r²SCAN run on Hg6S5Te [P3m1] (remark: without LO-TO splitting) finished: top optical phonon = 277 cm⁻¹
GGA-PBEsol run on Hf₂MoAg [P4/mmm, #123] (remark: without LO-TO splitting) finished: top optical phonon = 199 cm⁻¹